DFT results

r2SCAN+SOC predicts that CaZn7O8 (space group P3m1, no. 156) has a undoped Seebeck coefficient (a, 900 K) of -724 μV/K and a undoped Seebeck coefficient (c, 900 K) of -730 μV/K.
HSE06+SOC predicts that BiScS3 (space group P21/m) has a undoped Seebeck coefficient (best conducting, 900 K) of 100 μV/K, a undoped Seebeck coefficient (second, 900 K) of -218 μV/K and a undoped Seebeck coefficient (third, 900 K) of 849 μV/K.